Crystal; Symmetry; System; Method; Remark; Result
HfZrO4; Pc; N on O's site next to Y on Hf's site, polar orthorhombic phase, Hf and Zr in alternate (001) planes, charge +3, spin 1/2, on the O site with 2 Hf and 1 Zr at a mean 2.11 Å, about C1 symmetry, nucleus: O with 2 Zr at 2.02 to 2.20 Å and 1 Hf at 2.13 Å, 3.25 Å from the atom with the most spin; DD-PBE0 on HSE06 geometries; -; "¹⁷O hyperfine coupling (Axx + Ayy + Azz)/3 -2.88 MHz; A_dip(¹⁷O) (A∥ = A_iso + 2A_dip) -1.66 MHz; e²qQ/h for ¹⁷O 1.53 MHz; local spin population from Voronoi analysis 0.008 electrons"
baddeleyite-type hafnia; -; Si replacing Hf next to Ca replacing Hf (SiHf–CaHf), charge -1, spin 1/2, about C1 symmetry, nucleus: O with 1 O at 2.10 Å and 3 Hf at 2.10 to 2.15 Å, 2.1 Å from the atom with the most spin; DFT-HSE06; this charge is never the stable one; "¹⁷O hyperfine coupling (Axx + Ayy + Azz)/3 -78.8 MHz; A_dip(¹⁷O) (A∥ = A_iso + 2A_dip) -78.1 MHz; e²qQ/h for ¹⁷O -6.47 MHz; EFG asymmetry parameter η 0.22; local spin population from Voronoi analysis 0.472 electrons; s-projected spin magnetization within the atom's PAW sphere 0.013 electrons"
alpha-aluminum oxide; -; Si replacing Al next to Ge replacing Al (SiAl–GeAl), charge +1, spin 1/2, about C1 symmetry, nucleus: O with 3 Al at 1.85 to 1.98 Å and 1 Ge at 1.95 Å, 1.95 Å from the atom with the most spin; DD-PBE0 on HSE06 geometries; this charge is never the stable one; "¹⁷O hyperfine coupling (Axx + Ayy + Azz)/3 -154 MHz; A_dip(¹⁷O) (A∥ = A_iso + 2A_dip) -21.6 MHz; e²qQ/h for ¹⁷O 2.78 MHz; local spin population from Voronoi analysis 0.128 electrons"
monoclinic ZrO2; P21/c; Hf on Zr's site next to Nb on Zr's site, charge -1, spin 1, about C1 symmetry, nucleus: O with 3 Zr at 2.15 to 2.23 Å and 1 Nb at 2.28 Å, 2.28 Å from the atom with the most spin; DD-PBE0 on HSE06 geometries; -; "¹⁷O hyperfine coupling (Axx + Ayy + Azz)/3 0.61 MHz; A_dip(¹⁷O) (A∥ = A_iso + 2A_dip) 1.47 MHz; e²qQ/h for ¹⁷O 0.43 MHz; local spin population from Voronoi analysis 0.046 electrons"
β-gallium(III) oxide; -; Pb replacing Ga (PbGa), charge 0, spin 1/2, on the Ga site with 6 O at a mean 2.00 Å, about Cs symmetry, nucleus: O with 2 Ga at 1.81 Å and 1 Pb at 2.19 Å, 2.19 Å from the atom with the most spin; DFT-HSE06; this charge is never the stable one; "¹⁷O hyperfine coupling (Axx + Ayy + Azz)/3 -119 MHz; A_dip(¹⁷O) (A∥ = A_iso + 2A_dip) -16.2 MHz; e²qQ/h for ¹⁷O 6.44 MHz; EFG asymmetry parameter η 0.19; local spin population from Voronoi analysis 0.105 electrons; s-projected spin magnetization within the atom's PAW sphere 0.014 electrons"